## Pd6GeSi2 [P-6, hexagonal]
PET-MAD-S 1.6 (machine-learned potential) results
mean atomic volume: 14.4 Å³/atom